Calculated properties

With r2SCAN, we obtain for CaAuIn (space group Pnma) (pressure: 1 GPa) a density of states within about 0.4 eV of the Fermi level of 0.415 states/eV per atom. Calculations on RuAuNi4Si6 (space group Pmm2) with WC yield a density of states within about 0.4 eV of the Fermi level of 0.301 states/eV per atom. With PBEsol, we obtain for La2Ga4Si4ON (space group P4/mmm) a density of states within about 0.4 eV of the Fermi level of 0.467 states/eV per atom. With PBEsol, we obtain for Sc6P4SeS (space group C2) (cell parameters taken from Sc6As4SeS) a density of states within about 0.4 eV of the Fermi level of 0.325 states/eV per atom.